Calculated properties

Si dangling bond (backed by two O and one Si) with added S near the interface of SiO2 on Si(110), in the amorphous SiO₂, 1.4 Å away from interface 1
functional: DFT (r2SCAN)
remark: one site in one model; the site was built around H, so may be tight; a lower structure may be missing; the passivant also bonds to other atoms; not checked against measurements
binding energy of S relative to a free S atom (positive if bound), charge state +1 before and after binding: 3.18 eV
binding energy of S relative to a free S atom (positive if bound), charge state 0 before and after binding: 3.41 eV
binding energy of S relative to a free S atom (positive if bound), charge state -1 before and after binding: 4.95 eV
S binding energy with respect to the isolated atom, Fermi energy at the valence-band edge of Si (positive if binding is favourable): 3.41 eV
E_b vs. free S atom (E_F at Si midgap, positive if bound): 4.08 eV
E_b vs. free S atom (E_F = E_C of Si, positive if bound): 4.46 eV

S-decorated As vacancy near the Al₂O₃ interface on the As-terminated In₀.₅Ga₀.₅As(001) surface, 1.1 Å into the In₀.₅Ga₀.₅As from its upper (001) interface with Al₂O₃, arsenic-terminated (interface 1)
functional: hybrid DFT (HSE06)
remark: one site in one model; includes a wider rearrangement of the stack; its depth differs with its charge; not checked against measurements
binding energy of S relative to a free S atom (positive if bound), charge state -1 before and after binding: 4.97 eV

near-interface V_O–S defect in the a-Al₂O₃/β-Ga₂O₃(2̄01) stack, 1.1 Å into β-Ga₂O₃ from interface 1
functional: DFT (r2SCAN)
remark: one site in one model; not checked against measurements
binding energy of S relative to a free S atom (positive if bound), charge state +2 before and after binding: 1.57 eV
binding energy of S relative to a free S atom (positive if bound), charge state +1 before and after binding: 2.54 eV
binding energy of S relative to a free S atom (positive if bound), charge state 0 before and after binding: 2.72 eV
binding energy (positive if bound) relative to a free S atom (Fermi level at the VBM of β-Ga2O3): 1.57 eV
binding energy (positive if bound) relative to a free S atom (Fermi level at mid-gap of β-Ga2O3): 2.72 eV
binding energy (positive if bound) relative to a free S atom (Fermi level at the CBM of β-Ga2O3): 2.72 eV

Si dangling bond (backed by three C) with added S near the interface of nitrided SiO2 on the polar faces of 4H-SiC, 0.7 Å into the 4H-SiC from interface 1 (4H-SiC Si face (0001), SiO₂ nitrided)
functional: DFT (r2SCAN)
remark: one site in one model; the site was built around H, so may be tight; a lower structure may be missing; its depth differs with its charge; not checked against measurements
binding energy of S relative to a free S atom (positive if bound), charge state 0 before and after binding: 3.42 eV
binding energy of S relative to a free S atom (positive if bound), charge state -1 before and after binding: 4.66 eV
binding energy relative to an isolated S atom with the Fermi level at midgap of 4H-SiC (positive = bound): 3.52 eV
sulfur binding energy referenced to the isolated atom in the n-type limit (Fermi energy at the CBM of 4H-SiC, positive if favorable): 4.66 eV

a Si dangling bond (backed by three Si) with added S near the interface of SiO2 on Si0.75Ge0.25(001) strained to Si, 0.8 Å into the Si0.75Ge0.25 from interface 2
functional: DFT (r2SCAN)
remark: one site in one model; the site was built around H, so may be tight; a lower structure may be missing; the passivant also bonds to other atoms; the defect moves or rebonds away from this site; a nearby site is lower; not checked against measurements
binding energy of S relative to a free S atom (positive if bound), charge state 0 before and after binding: 2.98 eV

V_N + S near the Al₂O₃/GaN(0001) interface, d = 1.5 Å into GaN, interface 1: Ga-polar GaN(0001)/Al₂O₃
functional: hybrid DFT (HSE06)
remark: one site in one model; the defect moves or rebonds away from this site; includes a wider rearrangement of the stack; not checked against measurements
binding energy of S relative to a free S atom (positive if bound), charge state +1 before and after binding: 4.16 eV
sulfur binding energy referenced to the isolated atom (Fermi energy at the center of the GaN bandgap, positive if favorable): 4.16 eV
energy cost of removing the bound S as a free atom with E_F at the conduction band edge of GaN: 4.16 eV